First-principles data

## MoW (Cmmm, no. 65), -1.5% (010) biaxial strain
EAM (force field) results
volume: 15.6 A^3/atom